DFT results

Within SevenNet-l3i5 (machine-learned potential), ordered Zr0.25Ti0.75O2 (Cm) is found to have a V/N of 13.0 Å³/atom.